Calculated properties

| formula | case | method | remark | log₁₀ of the forward rate constant k_f (s⁻¹) at 200 °C | log₁₀ of the forward rate constant k_f (s⁻¹) at 300 °C | log₁₀ of the forward rate constant k_f (s⁻¹) at 400 °C |
|---|---|---|---|---|---|---|
| cleavage of (CH3)3CNH2* into CH3C(CH2)(CH3)NH2* and H* on the (0001) face of ruthenium predosed with 1.9 chd per square nanometre | 1.59 nm² cell, chd: 1,3-cyclohexadiene | harmonic transition-state theory on r2SCAN+rVV10//rev-vdW-DF2 | the same calculation in rev-vdW-DF2 missed its lab check on clean surfaces' barriers; may be too fast, as any rise to the separated fragments isn't counted | 6.5 | 7.5 | 8.3 |